DFT results

compound	space group	case	theory	remark	lowest zone-center optical phonon frequency (negative if imaginary) [1/cm]
cubic WS3	#221	+4.5% biaxial strain in the (001) plane, other dimensions held	PBEsol	doubtful	-131.9
tetragonal Hf2Au	#139	-1.5% biaxial strain in the (001) plane	PET-MAD-S 1.6 (machine-learned potential)	-	87.00
monoclinic Mn2GeMoO7	#8	-	PET-OMat-S (machine-learned potential)	-	90.87
BiSbSe2Te	-	sheet, -1% biaxial strain in its plane	r²SCAN	-	44.87